PBEsol predicts that LiBiO₃ (R32) has a density of 7.381 g/cm³, a mean distance to the nearest neighbour of 2.024 Å, a lattice constant a of 5.329 Å and a lattice constant c of 28.97 Å.
PBEsol predicts that wurtzite CdTe has a density of 5.831 g/cm³, a mean distance to the nearest neighbour of 2.809 Å, a lattice constant a of 4.583 Å, a lattice constant c of 7.516 Å and a mean distance from the Cd site to its 4 nearest neighbours of 2.810 Å. As measured, it has a density of 5.9 g/cm³ (wurtzite, 300 K) and a = 4.6, c = 7.5 Å (wurtzite).